[HSE06+BSE] Ga₂KF₇ in #65, constrained to the KSc₂F₇ lattice: Eb^exc of the direct-exciton ground state = 1.070 eV, 589 nm refractive index with excitonic contributions included = 1.613